Computed values

reaction Al(N(CH3)2)3* → Al(N(CH3)2)2* + N(CH3)2* on Al/Ni-terminated NiAl(110) precovered with 2.4 dmap per nm², 1.64 nm² cell, dmap: 1-dimethylamino-2-propoxide by harmonic transition-state theory on optB88-vdW//rev-vdW-DF2 (remark: the same calculation in rev-vdW-DF2 missed its lab check on clean surfaces' barriers; the layer has a lower arrangement that the search missed; the surface itself rearranges; the layer rearranges into a higher form than its reference, and a lower one may exist; any barrier to entering the layer is left out; may be too fast, as any rise to the separated fragments isn't counted) -> log10 of the reactive uptake coefficient at 300 °C, excluding site blocking by the layer -4.8
Nb(CH₃)₃Cl₂* dissociation to Nb(CH₃)₃Cl* + Cl* over Si-precovered, Si-terminated NbSi₂(101̄2) (13.7 adatoms/nm²), periodic surface cell of 1.53 square nanometres by harmonic transition-state theory on optB88-vdW//rev-vdW-DF2 (remark: the same calculation in rev-vdW-DF2 missed its lab check on clean surfaces' barriers; the layer has a lower arrangement that the search missed; the barrier may be too high, as the path starts above the reactants' lowest state; may be too fast, as any rise to the separated fragments isn't counted) -> reactive sticking coefficient at 300 °C (log10) -5.5
transfer of one hydrogen atom from CH₃CH(CH₃)OH* to the surface, leaving CH₃C(CH₃)OH*, on Ir(111) initially covered with 1.9 EtCp groups/nm², periodic surface cell of 1.61 square nanometres by harmonic transition-state theory on r²SCAN+rVV10//rev-vdW-DF2 (remark: the same calculation in rev-vdW-DF2 missed its lab check on clean surfaces' barriers; any barrier to entering the layer is left out; may be too fast, as any rise to the separated fragments isn't counted) -> log10 of the reactive uptake coefficient at 300 °C, excluding site blocking by the layer -2.6
reaction Rh(Me-amd)(CO)2* → Rh(Me-amd)(CO)* + CO* on Rh(111) precovered with 7.6 CO per nm², 1.57 nm² cell, Me-amd: N,N'-dimethylacetamidinate by harmonic transition-state theory on r²SCAN+rVV10//rev-vdW-DF2 (remark: the same calculation in rev-vdW-DF2 missed its lab check on clean surfaces' barriers; any barrier to entering the layer is left out; the slab's lower magnetic state isn't used; may be too fast, as any rise to the separated fragments isn't counted) -> log10 of the reactive uptake coefficient at 300 °C, excluding site blocking by the layer 0.0
NH₃(ads) → NH₂(ads) + H(ads) on Mo(321) at a Br precoverage of 7.2 nm⁻², periodic surface cell of 1.11 square nanometres by harmonic transition-state theory on rev-vdW-DF2 (remark: this method missed its lab check on clean surfaces' barriers; any barrier to entering the layer is left out) -> log10 of the reactive uptake coefficient at 300 °C, excluding site blocking by the layer -1.1
reaction Ru(acac)2(CO)2* → Ru(acac)(CO)2* + acac* on Al-terminated RuAl(100) precovered with 1.9 CH3CH(CH2)CH3 per nm², 1.61 nm² cell, acac: acetylacetonate by harmonic transition-state theory on optB88-vdW//rev-vdW-DF2 (remark: the same calculation in rev-vdW-DF2 missed its lab check on clean surfaces' barriers; any barrier to entering the layer is left out; may be too fast, as any rise to the separated fragments isn't counted) -> log10 of the reactive uptake coefficient at 300 °C, excluding site blocking by the layer 0.0
elementary step Si₃H₈* → SiH₃SiHSiH₃* + H* on the Si termination of Mo₃Si(110) at 14.8 nm⁻² F precoverage, periodic surface cell of 1.35 square nanometres by harmonic transition-state theory on RPBE//rev-vdW-DF2 (remark: the surface itself rearranges; counts from the reactant's rearranged layer; may include a further rebuilding of the surface) -> log10 of the reactive uptake coefficient at 300 °C, excluding site blocking by the layer -28.3
reaction Si2H6* → 2 SiH3* on Ru(10-15) precovered with 2.4 Me-amd per nm², 1.69 nm² cell, Me-amd: N,N'-dimethylacetamidinate by harmonic transition-state theory on rev-vdW-DF2 (remark: this method missed its lab check on clean surfaces' barriers; the barrier may be far too high, as the path may not begin at the reactant's lowest pose; any barrier to entering the layer is left out; only an estimate, as no saddle converged) -> log10 of the reactive uptake coefficient at 300 °C, excluding site blocking by the layer 0.0